{"formula": "a-InGaZnO4", "case": "O atom (bonded to 3 In and 1 Ga; 2.92 Å from the defect) at an O vacancy (charge +2; the missing O was bonded to 2 Ga and 1 Zn; nearest metals Ga at 2.3 Å, Zn at 2.6 Å, Ga at 3.0 Å, Ga at 3.4 Å and Zn at 3.4 Å)", "xc": "HSE06 on r2SCAN geometries", "remark": "such values missed their lab check; a learned potential made the glass", "electric quadrupole coupling constant C_Q of the O-17 nucleus [MHz]": 3.61}